{"compound": "Al(CH3CH(CH2)CH3)3 adsorbed on Al-terminated θ-CuAl2(001) precovered with 5.5 I per nm²", "system": "simulation cell of 1.83 nm² in the surface plane", "method": "optB88-vdW//rev-vdW-DF2", "remark": "the same calculation in rev-vdW-DF2 missed its lab check on clean surfaces; it may split as it lands; an adsorbed state may be short-lived; the search may have missed a lower arrangement of the layer; it binds differently on the clean surface", "change in adsorption energy from the clean surface (positive if weaker) [eV]": 0.33}
{"compound": "CHOH adsorbed on Ru(10-15) precovered with 1.8 acac per nm²", "system": "1.69 nm² cell, acac: acetylacetonate", "method": "r²SCAN+rVV10//rev-vdW-DF2", "remark": "the same calculation in rev-vdW-DF2 missed its lab check on clean surfaces; the clean surface's cell may differ in width", "change in adsorption energy from the clean surface (positive if weaker) [eV]": -0.09}
{"compound": "H2O2 adsorbed on Rh(111) precovered with 1.9 (EtCp) per nm²", "system": "1.57 nm² cell", "method": "rev-vdW-DF2", "remark": "this method missed its lab check on clean surfaces; an adsorbed state may be short-lived; the clean surface's cell may differ in width", "change in adsorption energy from the clean surface (positive if weaker) [eV]": -0.03}
{"compound": "CH3OH adsorbate on Mo(110) precovered with ethylcyclopentadienyl at an areal density of 2.3 nm⁻²", "system": "simulation cell of 1.75 nm² in the surface plane", "method": "r²SCAN+rVV10//rev-vdW-DF2", "remark": "the same calculation in rev-vdW-DF2 missed its lab check on clean surfaces; the clean surface's cell may differ in width; it binds differently on the clean surface", "change in adsorption energy from the clean surface (positive if weaker) [eV]": 0.43}
{"compound": "Co(acac)3 adsorbed on Co/Si-terminated CoSi(100) precovered with 1.3 acac per nm²", "system": "1.56 nm² cell, acac: acetylacetonate", "method": "r²SCAN+rVV10//rev-vdW-DF2", "remark": "the same calculation in rev-vdW-DF2 missed its lab check on clean surfaces; the slab's lower magnetic state isn't used; it binds differently on the clean surface", "change in adsorption energy from the clean surface (positive if weaker) [eV]": 1.49}